With r²SCAN+rVV10, we obtain for a single Pd adatom on the Ag(100) surface (remark: this method missed its lab check on metal adatoms) a ΔE_ads from the free atom (negative = exothermic) of -3.500 eV. Calculations on a single Ni atom adsorbed on Cu(111) at a biaxial strain of −3% with PBEsol (remark: the same calculation in r2SCAN+rVV10 missed its lab check on metal adatoms; functionals disagree on its spin) yield a ΔE_ads from the free atom (negative = exothermic) of -3.661 eV. Calculations on a single N adatom on bare CoSi2(111), ending in a Si-Co-Si trilayer with RPBE (remark: not checked against measurements) yield a ΔE_ads from the free atom (negative = exothermic) of -4.243 eV. Calculations on an isolated Ti adatom on Ta(110) under 3% biaxial tensile strain with PBEsol (remark: the same calculation in r2SCAN+rVV10 missed its lab check on metal adatoms; functionals disagree on its spin) yield a ΔE_ads from the free atom (negative = exothermic) of -5.367 eV.